Simulation summary

[r²SCAN] TiWC (Cm): W-site bond length averaged over the 3 nearest neighbours = 2.104 Å